First-principles data

At the r2SCAN level, Ti2NbMo [Imm2] shows a theoretical E_gap of 0.00 eV.